When splitting of Ir(C2H5)Cl2* into co-products IrCl2* and C2H5* on the (111) face of iridium is calculated with harmonic transition-state theory on rev-vdW-DF2 (remark: this method missed its lab check on barriers; a bond is so stretched that an adsorbate may be little more than its pieces; only an estimate, as no saddle converged), the log10 of the reverse reaction rate per site in s⁻¹ at unit coverages and 300 °C is 6.7.
When a free pair of neutral boron and mercury atoms (lowest-lying state found, unrestricted orbitals) is calculated with scalar-relativistic r2SCAN, the difference between the numbers of majority- and minority-spin electrons at 0.2 Å is 1, the difference between the numbers of majority- and minority-spin electrons at 0.25 Å is 1, the difference between the numbers of majority- and minority-spin electrons at 0.3 Å is 1, the difference between the numbers of majority- and minority-spin electrons at 0.35 Å is 1, the difference between the numbers of majority- and minority-spin electrons at 0.4 Å is 1 and the difference between the numbers of majority- and minority-spin electrons at 0.45 Å is 1.
When the gas-phase dissociative ionization e⁻ + SnMe3(OSiMe3) → SnMe3 + OSiMe3⁺ (rearranged) + 2 e⁻ is calculated with r2SCAN-D4//ωB97X-D3(BJ) (remark: not checked against measurements), the 0 K thermochemical limit for the reaction is 10.25 eV.
We ran r²SCAN on an O atom (bonded to 4 In; 1.83 Å from the defect) at interstitial H (charge +1; as a hydroxyl; nearest metals In at 2.6 Å, In at 2.6 Å, In at 3.0 Å, In at 3.1 Å and In at 3.2 Å) in amorphous oxide with a metal composition of In:Ga:Zn = 10:1:1 (remark: not checked against measurements; a learned potential made the glass; includes a lasting rearrangement of the glass; without the cell's charged background, about 0.2 eV higher per unit of positive charge; with the core hole its sign may differ) and found that its initial-state chemical shift of the O 1s binding energy from its mean in the defect-free film is 0.04 eV and its initial-state contribution to the O 1s binding energy shift, referenced to the same atom with no defect present is -0.10 eV.
When F at the asymmetric 70° grain boundary (10 -6 -4 1)/(8 -6 -2 -9) in hcp Ru (lowest arrangement found, 3.97 solute atoms per nm²) is calculated with RPBE (remark: not checked against measurements; the solute changed the boundary's structure; a lower structure may exist), the E_seg relative to the most stable site in bulk Ru, averaged per solute atom (negative if bound) is -3.30 eV.
We ran PBEsol ΔSCF on r2SCAN+rVV10 geometries on a Hf atom (bonded to 4 F, and to 2 Cl of the surface) of intact adsorbed HfF4 on (2×1)-reconstructed Si(100) surface with each dimer atom capped by one Cl (surface coverage 0.85 nm⁻²) (remark: its lab check passed, but had no case like this; its calibration, in a metal, may not carry over; at best metastable, as a reacted form is lower; less sure, as electrons probably drifted into a level that the hole pulls down; less sure for a transition metal in a compound) and found that its Hf 4f7/2 core ionization energy (relative to the vacuum level of the surface with no adsorbate, calibrated using one experimental peak) is 22.51 eV.
We ran r²SCAN on an H that isn't a hydroxyl's at an O vacancy holding one H (charge 0; with one electron trapped on metals) in amorphous oxide with a metal composition of In:Ga:Zn = 2:1:2 (remark: not checked against measurements; a learned potential made the glass; such forms are almost never the stable ones; most sites may ionize in a larger cell) and found that its mean ¹H A_iso over 5 sites is 60 MHz, its lowest ¹H Fermi contact hyperfine coupling among 5 sites is -3 MHz, its maximum isotropic hfc constant for ¹H (5 sites) is 114 MHz and its 1σ scatter of the ¹H Fermi contact coupling over 5 sites is 49 MHz.
When the mean line of the regular O atoms inside the amorphous In3GaZn2O8 in a stack of amorphous Al2O3 on amorphous In3GaZn2O8 is calculated with PBEsol on HSE06 geometries (remark: one small model of the interface), the spread (standard deviation) of initial-state 1s core-level shifts among oxygen atoms is 0.36 eV.